Calculated properties

LiLaHfTiO$_6$ [F$\bar{4}$3m] / MACE-MPA-0 (machine-learned potential) / ΔH$_f$ -3.21 eV per atom
CoCdSb2S2 [Pm] / LDA / ΔH$_f$ -0.31 eV per atom
Sn$_8$Ge$_7$C [F$\bar{4}$3m] / r2SCAN (remark: doubtful: it includes the strain energy of another functional's geometry) / ΔH$_f$ 0.21 eV per atom
TaMo [Cmmm] / PBEsol / ΔH$_f$ -0.10 eV per atom
CsBaClI$_2$ [Pmmm] / PET-OMAD-S (machine-learned potential) / ΔH$_f$ -1.94 eV per atom
Ir2Ag2AlAs [P4mm] / PET-OMAD-S (machine-learned potential) / ΔH$_f$ -0.12 eV per atom
YSc$_2$InN$_4$ [P2/m] / PBE (remark: doubtful: it includes the strain energy of another functional's geometry) / ΔH$_f$ -1.26 eV per atom
KFe$_2$As$_2$ [I4/mmm] / WC (remark: doubtful: it includes the strain energy of another functional's geometry) / ΔH$_f$ -0.28 eV per atom
CaCoOS [Pmmm] / PBE / ΔH$_f$ -1.21 eV per atom
post-perovskite CaRhO$_3$ / SevenNet-0 (machine-learned potential) / ΔH$_f$ -1.72 eV per atom
Sn2Si5Ge7 [Imm2], Imm2 order with 43% unlike pairs / r2SCAN / ΔH$_f$ 0.05 eV per atom
Sn$_2$W$_2$S$_7$Se [P3m1] / PBE+D3(BJ) / ΔH$_f$ -0.47 eV per atom
PbTi2SnS6 [P4/mmm] / PBE / ΔH$_f$ -0.71 eV per atom
anti-K2NiF4-type Ca$_4$As$_2$O / PBEsol / ΔH$_f$ -1.76 eV per atom
InAlO3 [R-3] / MACE-MPA-0 (machine-learned potential) / ΔH$_f$ -2.39 eV per atom
InGa$_3$O$_6$ [Cm] / PBE / ΔH$_f$ -1.64 eV per atom
ZrPCl [P-4m2] / PBEsol / ΔH$_f$ -0.90 eV per atom
HfZrH$_4$ [Imma] / r2SCAN (remark: doubtful: the cells may differ in a second way, such as a distortion that only some of them made, so their differences needn't come from the stated change) / ΔH$_f$ -0.59 eV per atom
RbPF$_6$ [R$\bar{3}$] / LDA (remark: doubtful: it includes the strain energy of another functional's geometry) / ΔH$_f$ -3.04 eV per atom
Cd$_2$SeTe [P3m1] / PBEsol+D3(BJ) / ΔH$_f$ -0.26 eV per atom
Hf$_2$ZrTiO$_8$ [Pmm2] / PBE (remark: doubtful: it includes the strain energy of another functional's geometry) / ΔH$_f$ -3.31 eV per atom
LaYPt$_4$Si$_4$ [Cmmm] / SCAN (remark: doubtful: it includes the strain energy of another functional's geometry) / ΔH$_f$ -1.27 eV per atom
Pb$_2$HfSnO$_6$ [R3m] / SevenNet-l3i5 (machine-learned potential) / ΔH$_f$ -1.98 eV per atom
Sb$_4$STe$_5$ [Pm] / r²SCAN+D3(BJ) (remark: doubtful: it includes the strain energy of another functional's geometry) / ΔH$_f$ -0.14 eV per atom
Sb2SSeTe [R3m, #160] / r²SCAN+rVV10 / ΔH$_f$ -0.25 eV per atom
W$_4$S$_5$Se$_3$ [P3m1] / r2SCAN (remark: doubtful: it includes the strain energy of another functional's geometry) / ΔH$_f$ -0.76 eV per atom
Hg4Zn4S3Te5 [P3m1] / PBE (remark: doubtful: it includes the strain energy of another functional's geometry) / ΔH$_f$ -0.30 eV per atom
CoCuAl$_4$ [P4/mmm] / PBE (remark: doubtful: it includes the strain energy of another functional's geometry) / ΔH$_f$ -0.18 eV per atom
ScInAlN$_3$ [P3m1] / LDA / ΔH$_f$ -1.42 eV per atom
KMn$_2$F$_7$ [Cmmm] / PBE+U / ΔH$_f$ -2.82 eV per atom
VTi$_3$Si$_2$Ge$_2$ [Pm] / PBEsol / ΔH$_f$ -0.65 eV per atom
Ni$_3$Pd [Fm$\bar{3}$m] / PBE / ΔH$_f$ 0.13 eV per atom